PBE run on Fe2Ni3Pt3 [No. 12], (001)-plane biaxial strain: +2%, cell clamped out of plane finished: magnetic moment = 1.08 μB per atom